{"formula": "ordered Sn0.5Ge0.5Se2", "sg": "C2/m", "case": "two-dimensional crystal, 1L", "xc": "PBE+D3(BJ)", "electron affinity χ [eV]": 5.48}